Compound & System & Theory & Remark & C_Q (e²qQ/h) of ⁶⁷Zn [MHz] \\
\hline
low-density non-crystalline InGaZnO$_{4}$ (mass density 5.24 g/cm³) & Zn atom (bonded to 4 O; 3.88 Å from the defect) at interstitial H (charge -1; as a hydroxyl; nearest metals Zn at 2.4 Å, In at 2.6 Å, In at 3.0 Å, Ga at 3.2 Å and Ga at 3.2 Å) & HSE06 on r²SCAN geometries & such values missed their lab check; a learned potential made the glass; metals trap two of the electrons, and in HSE06 such forms are almost never as stable as charge +1; includes a lasting rearrangement of the glass & -11.4 \\